the surface reaction SiH<sub>2</sub>OC(CH<sub>3</sub>)(CHC(CH<sub>3</sub>)(O))_ads → acac_ads + SiH<sub>2</sub>_ads on Mo(110) (acac: acetylacetonate) was studied in rev-vdW-DF2 (remark: this method missed its lab check), where its activation energy from the adsorbed reactant equals 0.05 eV.
the dissociation of SiH<sub>2</sub>OC(CF<sub>3</sub>)(CHC(CF<sub>3</sub>)(O))* into hfac* and SiH<sub>2</sub>* on the Ir(211) surface (hfac: hexafluoroacetylacetonate) was studied in rev-vdW-DF2 (remark: this method missed its lab check; a pose with a barely broken bond is lower), where its activation energy from the adsorbed reactant equals 1.13 eV.